DFT results

* Ir3Si (I4/mcm, no. 140), zinc on the silicon site, 1 in every 8 substituted: r2SCAN substitution energy E_sub 2.0 eV
* Na2O2Sr (P-3m1, no. 164), lanthanum on the strontium site, 1 in every 6 substituted: PBEsol substitution energy E_sub 0.0 eV
* Co2Pt (C2/m, no. 12), (1 0 0) slab, thickness t = 3.9 Å: PBEsol workfunction 4.8 eV
* PtCu6 (R-3), (10-11) surface, 12.9 Å film: PBEsol density of states within about 0.2 eV of the Fermi energy 0.357 states/eV per atom
* cubic antiperovskite Cu3NPd, lead on the palladium site, 1 in every 8 substituted: rev-vdW-DF2 (remark: doubtful: it includes the strain energy of another functional's geometry) substitution energy E_sub 2.1 eV
* CuF3, Br substituting for F in a sheet, 1 in 24: PBEsol (remark: doubtful: two programs disagree under PBEsol) substitution energy E_sub 1.3 eV
* Cl6Fr2Pt (Fm-3m, no. 225), iodine on the chlorine site, 1 in every 24 substituted: PBEsol theoretical largest gap near E_F 1.534 eV, theoretical HOMO-LUMO gap 1.534 eV
* CuGaHg2STe3 (Cm, no. 8): HSE06 (remark: doubtful: it includes the strain energy of another functional's geometry) mixing energy relative to CuHg2GaS4 and CuHg2GaTe4 in the I-42m structure 20.23 meV atom⁻¹
* Tl2PbZrS4 (C2/c), neutral Li interstitial, 32-atom cell, from the pure elements: r2SCAN ΔE_f 0.1 eV
* Cd7Se3Te4 (R3m, no. 160), arsenic on the tellurium site (site 1 of 4), 1 in every 12 substituted: MS1 (remark: doubtful: it includes the strain energy of another functional's geometry) substitution energy E_sub 1.5 eV
* MoS4V (C2/m, no. 12), two-dimensional crystal, 1-layer: optB88-vdW (remark: doubtful: it includes the strain energy of another functional's geometry) ΔE_f -1.0 eV per atom
* double perovskite O6SbSr2Y, (0 1 0) slab, thickness t = 8.8 Å: r2SCAN surface energy σ 1.4 J/m²
* MgY2Pd3Al4 (P-4m2), Cu substituting for Pd (8-fold site), 1 in 12: HSE06 substitution energy E_sub 1.6 eV
* Cl2GeY2 (R-3m, no. 166), two-dimensional crystal, 2 ML: HSE12s ionization potential 4.5 eV
* TaMoAs2 (P-3m1), (10-10) surface, 5.7 Å film: r2SCAN surface energy σ 1.2 J/m²
* RuSbZr (F-43m, no. 216), (1 1 0) slab, thickness t = 11.1 Å: r²SCAN+SOC (remark: doubtful: it includes the strain energy of another functional's geometry) surface energy σ 1.4 J/m²